DFT results

r2SCAN+U predicts that hexagonal Cs₃F₉Mo₂ (No. 194) has a density of 4.36 g/cm³ and an energy above competing phases of 42 meV/atom. r²SCAN predicts that CsLuCd3Te5 (R3m) has a volume of 36.9 Å³/atom. r²SCAN predicts that rhombohedral Bi₇O₁₂ (No. 148) has a volume of 15.7 Å³/atom. r2SCAN+D4 predicts that triclinic C₅H₉O₃NS (No. 1) has a formation energy of -0.45 eV/atom.